First-principles data

V2Si4O11 (No. 2), neutral vacancy on the O sublattice by r²SCAN+U => net magnetic moment of the vacancy supercell relative to the pristine supercell 0.00 Bohr magnetons
CaMg8Be7Te16 (calcium magnesium beryllium telluride) (No. 82), (112) surface by DFT-r2SCAN => surface energy 0.53 J m⁻²